First-principles data

* the third transition state in the aqueous cleavage of the Si-Ge bond of Si(GeH3)2(OH)-GeH3 (a cluster model of SiGe) by F⁻ with NH4⁺, 3 further explicit waters, etchant at 1 mol/L, its parts already together, associative path; at this point: H transfer: ωB97M-V/SMD//B3LYP-D4 IAO charge on the central Si atom 1.17 e, leaving Ge atom charge (IAO) -0.14 e
* (110) surface of MgF$_{2}$, reaction Mg* + 2 F* + Zn(C2H5)2(g) → Mg vacancy + MgF(C2H5)(g) + ZnF(C2H5)(g) at a top Mg atom (originally bonded to 5 F), cell area 1.58 nm²: HSE06-D3(BJ)//r²SCAN+rVV10 (remark: r2SCAN+rVV10 missed its lab check on which materials etch) overall reaction energy, normalised to the number of atoms removed 6.81 eV